With PBEsol on r2SCAN+rVV10 geometries, we obtain for an interstitial O at the 180° domain wall on (010) in polar orthorhombic (Pca21) Hf0.5Zr0.5O2 (with the tetragonal pattern reversed and the polar layers in register, which is locally Pbca, cations ordered in planes that alternate along c, charge -2, defect at (0.5, 0, 1) of the non-polar parent's cell, one defect per 53 Å² of wall, wall moving with oxygen crossing the cation plane) (remark: not checked against measurements; the defect partly reverses its neighbours; the defect changes its form as the wall passes; a layer can be half reversed, so the wall's places are only nominal; the extra O can hold its layer partly reversed; a lower path may be missing; uncorrected for its images' field, which can attract the wall) an Ea for domain-wall motion past the defect (overall, easy direction) of 0.935 eV and a ΔE_barrier for the DW to pass the defect, overall, harder direction of 0.948 eV.